Computed values

atomic chlorine on the bare RuAl(110) surface, adsorbate density 1.00 nm^-2 / rev-vdW-DF2 (remark: the same calculation in r2SCAN+rVV10 missed its lab check) / adsorption energy (negative if bound): -3.70 eV / adsorption energy (against half a free Cl2 molecule): -2.28 eV
MeNH2 adsorbed on α-cristobalite SiO2(101) with 4.9 single silanols per nm², coverage 0.61 × 10¹⁴ cm⁻², molecular state / RPBE-D3//r2SCAN+rVV10 (remark: the same calculation in r2SCAN+rVV10 missed its lab check) / adsorption energy (negative if bound): -0.83 eV
HF on 4H-SiC(0001) terminated by one OH group per surface Si atom, coverage 1.02 × 10¹⁴ cm⁻², molecular state / CCSD(T)-corrected RPA+rSE//r2SCAN+rVV10 (remark: not checked against measurements; an idealized termination) / adsorption energy (negative if bound): -0.40 eV
acetic acid adsorbed on fluorinated rutile TiO2(110), with 5.2 terminal F and 5.2 bridging F per nm², coverage 0.87 per nm², intact / r2SCAN+rVV10 (remark: not checked against measurements; depends on the slab's thickness; the surface is metastable, as it has a lower form) / adsorption energy (negative if bound): -0.60 eV